Calculated properties

Calculations on Sr2Nb2SiO7 (space group P21) with r2SCAN meta-GGA yield a net magnetic moment μ of 0.00 Bohr magnetons per atom.
With HSE06 hybrid DFT, we obtain for CaBePF (space group P4/nmm) a hole Fermi surface complexity factor (HSE06) of 8.5, a m_h* in the lightest direction (HSE06) of 0.36 m₀, a minimum same-k energy spacing between the topmost valence band and the next near the valence band maximum in HSE06 of 0.04 eV, an assured hole Fermi surface complexity factor (HSE06) of 6.9 and an assured hole density-of-states effective mass (HSE06) of 1.91 m₀.
With r2SCAN meta-GGA, we obtain for a neutral oxygen-site vacancy in Sc3HfSiO4(AsO4)3 (space group P-4m2) a change in total cell magnetization due to one vacancy of 0.00 Bohr magnetons.
With r²SCAN+rVV10, we obtain for CsBiO3 (space group P63/mmc) an average volume per atom of 21.1 Å³ per atom.
With r²SCAN+rVV10, we obtain for MgNiIn4Al4F30 (space group P-1) (non-spin-polarized) an average volume per atom of 11.7 Å³ per atom.
With r²SCAN+rVV10, we obtain for Bi2Hf5N4 (space group P-3m1) an average volume per atom of 15.7 Å³ per atom.
Calculations on InI (indium monoiodide) (space group Pnma) with HSE06+D3 yield a calculated bandgap energy of 1.53 eV.
With HSE06 hybrid DFT, we obtain for SiTe2 (silicon ditelluride) (space group P21/c) a calculated bandgap energy of 1.75 eV.
With r²SCAN+U+rVV10, we obtain for a (010)-oriented surface of Li2V4O11 (space group P-1) (remark: perhaps lowered by a distortion) a surface energy of 0.29 J/m2.
Calculations on In4GaTe5 (space group Cm) with r²SCAN+rVV10 yield a formation energy from the elements of -0.43 eV/atom.
With r2SCAN meta-GGA, we obtain for Sr2CuGaO3S (space group P4/nmm) a shear modulus μ of 59 GPa and an elastic modulus (E) of 148 GPa.
Calculations on Ag2Al2Te3S (space group C2) with r²SCAN+rVV10 yield a calculated smallest direct gap of 1.70 eV.
Calculations on rock-salt cadmium monosulfide with r²SCAN+rVV10 yield a net magnetic moment μ of 0.00 Bohr magnetons per atom.
With r2SCAN meta-GGA, we obtain for InTe (indium(II) telluride) (space group C2/m) a density ρ of 5.36 g/cc, an energy above the convex hull of competing phases of 7 meV/atom and a cohesive energy (E_coh) of 2.80 eV/atom. As measured, InTe (I4/mcm) has a density of 6.29 g/cm³ (298 K).
Calculations on ScV5C5 (space group P2/m) with r2SCAN meta-GGA yield an incompressibility of 221 GPa.
Calculations on LiIrPt3Zn3 (space group R-3m) with r2SCAN meta-GGA yield a shear modulus μ of 65 GPa and an elastic modulus (E) of 175 GPa.